First-principles data

formula, space group, system, expt., theory, heat of formation [eV/atom]
Pd₄Li₂GeSi, "P2₁/m, No. 11", -, -, r2SCAN+rVV10, -0.6
Sm(HSeO3)(SeO3)·2H2O, P212121, -, -, r2SCAN+rVV10, -1.5
niobium nitride (Nb₂N), "P3̄m1, No. 164", -, "Nb2N (hexagonal, P63/mmc): formation enthalpy = -248.7 kJ/mol, or -0.8592 eV/atom", r²SCAN, -0.9
In₂C₃O₉, "R3̄c, No. 167", -, -, HSE, -1.4
strontium ruthenium oxide (Sr₄RuO₆), "R3̄c, No. 167", -, -, r²SCAN, -2.6
thallium calcium cadmium fluoride (Tl₂CaCdF₆), "Pmma, No. 51", -, -, r2SCAN+rVV10, -2.8
barium iridium silicide (BaIrSi), "Cmce, No. 64", -, -, r²SCAN, -0.8
Sr₂GeO₄, "I4/mmm, No. 139", -, -, r²SCAN, -2.7
Ca₁₀O₂₅As₆, "P6̄, No. 174", -, -, r²SCAN, -2.5
In, "Cmcm, No. 63", -, -, r2SCAN+rVV10, 0.0
Cr3MnFe4Al8Si8H, P1, no spin, -, r²SCAN, -0.2
PbCrO4, I41/amd, -, "PbCrO4 (P21/c): formation enthalpy = -225.2 kcal/mol, or -1.628 eV/atom (single crystal, 298 K)", r²SCAN, -1.8
vanadium sulfide (V₅S₈), "C2/m, No. 12", -, -, r²SCAN, -1.2
palladium vanadium fluoride (PdV₂F₁₂), "P2₁, No. 4", -, -, r2SCAN+U+rVV10, -2.5
V₇TiMnAg₇O₈F₃₂, "P1, No. 1", -, -, r²SCAN, -2.6
6H-perovskite Ru₂CdBa₃O₉, -, -, -, r²SCAN, -2.1
N₃H₁₂LiSn₄F₁₂, "P1, No. 1", -, -, HSEsol, -1.6
Sc-Mg-Ir compound ScMgIr₂, "Fm3̄m, No. 225", -, -, r²SCAN, -0.8
Pt-In compound Pt₄In, "P4/m, No. 83", -, -, r²SCAN, -0.3
Ta2ReB2, Pmmn, -, -, GGA-PBEsol, -0.7
Hf₃Zn₈Mg₂₄Li₄O₄₀, "P1, No. 1", -, -, r²SCAN, -2.6
PdCs₂GeO₄, "P4₂/m, No. 84", -, -, r²SCAN, -1.5
barium zirconium titanium sulfide (Ba₂ZrTiS₆), "P2₁/c, No. 14", -, -, r2SCAN+rVV10, -2.1
NaYBe13Se15, P-6c2, -, -, HSE, -0.5